DFT results

[r2SCAN meta-GGA] HoRhGe2 [#71], (001) surface plane: work function φ = 2.9 eV
[GGA-PBEsol] ScTiN2 [I41/amd], (100) surface: work function φ = 2.6 eV